Calculated properties

[RPBE on r2SCAN+rVV10 geometries] one In atom on suspended single-layer 1H-MoTe2 with one O substituting for Te on the upper side (remark: not checked against measurements): barrier to pass through the sheet from where it lands (from above) = 3.40 eV, barrier to pass through the sheet from where it lands (from below) = 3.09 eV
[HSE06+rVV10 on r2SCAN+rVV10 geometries] one Mg atom on a free-standing GaSe monolayer missing one Se atom from its upper face (remark: not checked against measurements; a trap on the path costs more to leave; from below, a trap on the path costs more to leave; leaving the opening costs more): barrier to pass through the sheet from where it lands (from above) = 0.72 eV, barrier to pass through the sheet from where it lands (from below) = 0.47 eV
[r2SCAN+rVV10] isolated Ir atom on free-standing monolayer h-BN with a tetravacancy (one N and its 3 neighbours removed) whose 6 rim sites are occupied by O (remark: not checked against measurements; assumes that the spin changes freely): barrier to pass through the sheet from where it lands = 0.96 eV
[HSE06+rVV10 on r2SCAN+rVV10 geometries] one Mo atom on defect-free freestanding single-layer 1T-SnS2 (remark: not checked against measurements; a trap on the path costs more to leave; assumes that the spin changes freely): barrier to pass through the sheet from where it lands = 1.25 eV